1. transition state of the gas-phase reaction Si(CH3)3(N(CH3)2) + SiF(OH)(OSiH3)2 → Si(CH3)3(OSiF(OSiH3)2) + HN(CH3)2, singlet path; second reactant: a molecular model of a silanol beside a fluoride; surface modeled: silica: ωB97X-D3(BJ) magnitude of the imaginary frequency 96 cm-1, total Hirshfeld charge on the first reactant's atoms 0.39 e
2. transition state of the gas-phase reaction Hf(CH3O)(MeCp)2(CH3) + Si(NH2)4 → Hf(NHSi(NH2)3)(CH3O)(MeCp)2 + CH4, singlet path; second reactant: a molecular model of an amino group; surface modeled: silicon nitride: ωB97X-D3(BJ) magnitude of the imaginary frequency 1324 cm-1, Hf-H distance (additional bond between the two reactants) 2.17 Å, Hf-H Mayer bond order (additional bond between the two reactants) 0.22, total Hirshfeld charge on the first reactant's atoms 0.04 e
3. saddle point for the gas-phase CrO2Cl2 + CH3OH → CrO(CH3O)(OH)Cl2 addition, reaction path with spin multiplicity 1: ωB97X-D3(BJ) magnitude of the imaginary frequency 1155 cm-1, total Hirshfeld charge on the first reactant's atoms -0.03 e